DFT results

At the SCAN level, Au2 Nb3 (#139) shows an electronic density of states near the Fermi level (within about 0.4 eV) of 0.626 states/eV per atom.
According to HSE12s+SOC, Mo3 Si4 Ti2 (#14) has an electronic density of states near the Fermi level (within about 0.4 eV) of 0.513 states/eV per atom.
At the optB86b-vdW level, HfNi7As2 (I4/mmm) shows an electronic density of states near the Fermi level (within about 0.4 eV) of 0.470 states/eV per atom.
At the r2SCAN+D3(BJ)-ATM level, a Ru_Nb[0] center in Ge1 Nb1 Ru1 (#187) (periodic cell with 36 atoms) shows an electronic density of states near the Fermi level (within about 0.4 eV) of 0.492 states/eV per atom.
According to r2SCAN, Zn substituting for B (next to 3 As and 1 P) in B4NP2As (Cm) (1 in 16) has an electronic density of states near the Fermi level (within about 0.4 eV) of 0.045 states/eV per atom.
According to PBEsol, NbMoHfTiO8 (P2) has an electronic density of states near the Fermi level (within about 0.4 eV) of 0.357 states/eV per atom, a spin polarization near the Fermi level of 54.99 %, a largest on-site spin moment of 1.831 μ_B and a formation energy referenced to the C222 phases of NbMoTi₂O₈ and NbMoHf₂O₈ of 3.266 meV atom⁻¹.
At the vdW-DF-cx level, a V_W[0] center (site 1 of 3) in S5 Se3 Ta1 W3 (#156) (periodic cell with 36 atoms) shows an electronic density of states near the Fermi level (within about 0.4 eV) of 0.355 states/eV per atom.
At the HISS level, a N_C center (site 1 of 3) in C3 Nb2 V2 (#160) (site fraction 1/12) shows an electronic density of states near the Fermi level (within about 0.4 eV) of 0.310 states/eV per atom.
At the PBEsol level, a Mg_In[0] center (8-fold site) in In3 Mg2 Rh1 (#51) (periodic cell with 24 atoms) shows an electronic density of states near the Fermi level (within about 0.4 eV) of 0.384 states/eV per atom.
At the r2SCAN level, a V_Sn[0] center in Sb2 Sn1 Sr2 (#127) (periodic cell with 30 atoms) shows an electronic density of states near the Fermi level (within about 0.4 eV) of 0.406 states/eV per atom.
At the PBEsol level, Co substituting for Pd in Pd2In3 (P-3m1) (1 in 12) shows an electronic density of states near the Fermi level (within about 0.4 eV) of 0.317 states/eV per atom.
At the HSEsol level, NbMo3S6Se2 (Pm) shows an electronic density of states near the Fermi level (within about 0.4 eV) of 0.239 states/eV per atom.
At the r2SCAN level, a W_Mo center in Mo₂GaC MAX phase (site fraction 1/16) shows an electronic density of states near the Fermi level (within about 0.4 eV) of 0.551 states/eV per atom.
According to HSE12s, a Bi_Si center (6-fold site) in Pt2 Si3 (#194) (4.17% Bi-doped) has an electronic density of states near the Fermi level (within about 0.4 eV) of 0.253 states/eV per atom.
According to HSE06, a Ga_Si center (site 1 of 3) in C8 Nb2 Si3 W3 (#156) (8.33% Ga-doped) (remark: doubtful: the cell isn't fully relaxed) has an electronic density of states near the Fermi level (within about 0.4 eV) of 0.307 states/eV per atom.
At the r2SCAN level, an Au_Mo center in orthorhombic MoB (7.14% Au-doped) shows an electronic density of states near the Fermi level (within about 0.4 eV) of 0.408 states/eV per atom.
At the SOGGA11 level, a Lu_Hf center in Ge1 Hf2 (#140) (site fraction 1/16) shows an electronic density of states near the Fermi level (within about 0.4 eV) of 0.498 states/eV per atom.
According to PBEsol, Cd2 Hg4 Mg2 Se5 Te3 (#107) has an electronic density of states near the Fermi level (within about 0.4 eV) of 0.381 states/eV per atom.
At the PBEsol level, a V_Ru[0] center (site 1 of 3) in Al4 Cu1 Ru3 (#123) (periodic cell with 32 atoms) shows an electronic density of states near the Fermi level (within about 0.4 eV) of 0.429 states/eV per atom.
At the r2SCAN level, a Ge_Ga center (6-fold site) in Al2 Ga3 In1 Sb6 (#3) (site fraction 1/12) (remark: doubtful: the cells may differ in a second way, such as a distortion that only some of them made, so their differences needn't come from the stated change) shows an electronic density of states near the Fermi level (within about 0.4 eV) of 0.355 states/eV per atom.
At the HSE06 level, Mo2 O6 V1 (#136) shows an electronic density of states near the Fermi level (within about 0.4 eV) of 0.120 states/eV per atom, a spin polarization near the Fermi level of -16.38 % and a largest on-site spin moment of 1.351 μ_B.
According to TM, Pd20 Te7 (#148) has an electronic density of states near the Fermi level (within about 0.4 eV) of 0.459 states/eV per atom.
According to rev-vdW-DF2, Al2 Cr1 Ru3 (#65) has an electronic density of states near the Fermi level (within about 0.4 eV) of 0.650 states/eV per atom, a spin polarization near the Fermi level of 36.63 % and a largest on-site spin moment of 0.982 μ_B.
According to WC, a Hf_Ru center in CsCl-type VRu (12.5% Hf-doped) has an electronic density of states near the Fermi level (within about 0.4 eV) of 1.336 states/eV per atom.